Calculated properties

When ordered HgSn0.5Si0.5As2 (space group I-4, no. 82) ((001) in-plane biaxial strain of -1%) is calculated with DFT (LDA), the E_strain is 1.271 meV per atom and the half-trace of the in-plane stress tensor (compression negative) is -0.773 GPa.
We ran DFT-r2SCAN on Be2ZnSe3 (space group Cc, no. 9) ((001) in-plane biaxial strain of +3.6%) and found that its E_strain is 24.34 meV per atom and its half-trace of the in-plane stress tensor (compression negative) is 5.379 GPa.
When Hf2PtS6 (space group P-3m1, no. 164) ([11-20] axis strained uniaxially by +2%) is calculated with rVV10, the E_strain is 3.576 meV per atom and the uniaxial tensile stress (negative in compression) is 2.633 GPa.
When ZrSSe (space group P21/m) (-1.5% biaxial strain in the (100) plane) is calculated with rVV10, the E_strain is 4.871 meV per atom and the half-trace of the in-plane stress tensor (compression negative) is -2.152 GPa.
We ran PBEsol+D3 on Na2HgO2 (space group I4/mmm, no. 139) ([100] axis strained uniaxially by -1.5%) and found that its E_strain is 0.772 meV per atom and its uniaxial tensile stress (negative in compression) is -1.161 GPa.
When PbCO2Cl (space group C2/m, no. 12) (biaxially strained by +2% in the (010) plane, cell otherwise fixed) is calculated with MACE-MPA-0 (machine-learned potential), the E_strain is 1.584 meV per atom and the half-trace of the in-plane stress tensor (compression negative) is 0.629 GPa.
When ordered K0.5Rb1.5PdH2 (space group Amm2, no. 38) (under uniaxial strain of -2.4% in the [010] direction, other dimensions fixed) is calculated with DFT-PBEsol, the E_strain is 1.610 meV per atom and the uniaxial tensile stress (negative in compression) is -1.007 GPa.
We ran DFT-PBEsol on InSb-I ([001] axis strained uniaxially by +1.2%) and found that its E_strain is 0.531 meV per atom and its uniaxial tensile stress (negative in compression) is 0.441 GPa.